At the RPBE//rev-vdW-DF2 level, AlH<sub>2</sub>Br on Al-terminated Al<sub>3</sub>Ta(110) (remark: the same calculation in rev-vdW-DF2 missed its lab check) shows an adsorption energy (negative if bound) of -1.67 eV and a formation energy (against Al(s), HBr(g) and H2(g)) of -1.88 eV.